At the DFT (LDA) level, the (110) ScSeS surface in P-1 (11.5 Å thick) (remark: doubtful: it includes the strain energy of another functional's geometry) shows a γ_surf of 0.9 J/m². At the DFT-r2SCAN level, Sn3TeSe3 in P21/m shows a heat of formation of -0.3 eV atom⁻¹. At the DFT-PBEsol level, ordered Ba0.25Sr0.75LaNSe in P1 shows a heat of formation of -1.6 eV atom⁻¹. At the DFT-PBEsol level, the (11-20) MnCo3 surface in P-6m2 (7.3 Å thick) (remark: doubtful) shows a net magnetization of 1.4 Bohr magnetons per atom. According to r²SCAN+D3(BJ), a Cd atom occupying an Ag lattice site in Au3AgSn3 in R-3 (1 of 4 replaced) has a substitutional energy of -0.1 eV. According to DFT-r2SCAN, a La atom occupying a Ba lattice site in BaPtBi3 in P1 (1 of 6 replaced) has a near-Fermi-level density of states (DOS, window half-width ≈ 0.4 eV) of 0.468 states/eV per atom. At the DFT-r2SCAN level, Ti3Ru2NiGa2Al in Amm2 shows an a of 3.065 angstrom, a unit-cell parameter b of 12.14 angstrom, a lattice constant c of 7.032 angstrom, a crystal density of 7.245 g/cm3, a mean nearest-neighbour distance of 2.526 angstrom and an avg. distance from Ti to its 13 NNs of 2.824 angstrom. At the HSE06+D3 level, an isolated sheet of CBiO3 in R-3m (2L) shows a mean nearest-neighbour distance of 1.530 angstrom, a height difference Δz between the highest and lowest atoms of 9.438 angstrom and an average spacing between adjacent layers of 6.318 angstrom. At the DFT-r2SCAN level, the (010) ordered BaSe0.5Te0.5 surface in Pmmn (16.9 Å thick) shows an electron affinity of 2.3 eV. According to r²SCAN+rVV10, a S atom occupying an O lattice site (site 2 of 4) in ScCu4In3O8 in P2/m (1 of 16 replaced) (remark: doubtful: it includes the strain energy of another functional's geometry) has a substitutional energy of 2.7 eV. At the HSEsol level, the (100) Cu2Zn3 surface in Fdd2 (8.7 Å thick) (remark: doubtful: it includes the strain energy of another functional's geometry) shows a γ_surf of 1.2 J/m². At the DFT-r2SCAN level, a neutral missing Ge atom in HfGe3Si2N8 in R3m (28-atom cell, μ_i = μ_i(pure element)) shows a defect formation enthalpy ΔH_f of 4.3 eV. According to PET-OMat-S (machine-learned potential), CaLaIr4AsP3 in Imm2 has a highest Gamma-point phonon wavenumber of the calculated cell of 371.8 cm^-1. According to DFT-PBEsol, a Mg atom occupying a Sn lattice site in Pt2Zn3Sn2 in P63/mmc (1 of 12 replaced) has a substitutional energy of -0.2 eV. At the DFT-PBEsol level, Ni8Zr7Ti in I4/mmm shows a net magnetization of 0.1 Bohr magnetons per atom. According to PET-OMat-S (machine-learned potential), MgScPd4Sn2 in R-3m has an incompressibility of 114 GPa.